ScPtAuAl (space group No. 216) / MACE-MPA-0 (machine-learned potential) / bulk modulus B: 131 GPa
WIrNi2Ge2 (space group No. 99) / PET-OMat-S (machine-learned potential) / bulk modulus B: 207 GPa
C6H15Cl3CuN2O (space group Pna21) / B1WC / calculated Eg: 2.69 eV
Ca2BiInS5 (space group Cmc21), at 6 GPa / r²SCAN / effective mass of electrons: 0.31 m₀
Hf3SSe2Te3 (space group No. 156) / rev-vdW-DF2 / average volume per atom: 26.8 Å^3/atom
NaBa2O6At (space group Fm-3m) / GGA-PBEsol (remark: without LO-TO splitting) / highest-frequency Γ mode without LO–TO splitting: 681 cm-1
LiVPtZn (space group No. 216) / PET-OMat-S (machine-learned potential) / shear modulus (VRH average): 58.05 GPa / polycrystalline Young's modulus (Hill): 154.8 GPa / elastic tensor component C11: 189.4 GPa / elastic tensor component C12: 137.3 GPa / elastic tensor component C44: 98.43 GPa / Poisson's ratio from the Hill-averaged bulk and shear moduli: 0.333
C5FeO5 (space group No. 15), +1% biaxial strain in the (001) plane / vdW-DF-cx / calculated smallest direct gap: 3.691 eV
PdAgSn6 (space group No. 148) / HSE12 / near-Fermi-level density of states (DOS, window half-width ≈ 0.2 eV): 0.356 states/eV per atom
YHfTi2N4 (space group P2/m) / GGA-PBEsol / average volume per atom: 10.9 Å^3/atom
HfZrNi2Si4 (space group No. 99), at 2 GPa / r²SCAN / near-Fermi-level density of states (DOS, window half-width ≈ 0.2 eV): 0.569 states/eV per atom
C2HgN2Se2 (space group No. 12), at 2 GPa / HSE06+D3 / calculated Eg: 2.82 eV